Simulation summary

- BaSnF6 (space group R-3), ion: F, by: vacancy, directions: 3: r2SCAN (on a learned potential's structures, which DFT didn't relax again where its forces were small, with any size correction from that potential's own relaxations) migration barrier for F by vacancies in all three directions 0.35 eV